Calculated properties

Hf3STe3Se2 (space group P1)
functional: r2SCAN+D3(BJ)
volume per atom: 28 A^3/atom

Mo2S3Se (space group Pm)
functional: LDA
volume per atom: 18 A^3/atom